K$_2$Au$_2$SeS [No. 26] | WC (remark: doubtful: it includes the strain energy of another functional's geometry) | ΔE$_{mix}$ vs. Pnma KAuS and Pnma KAuSe 1.474 meV atom⁻¹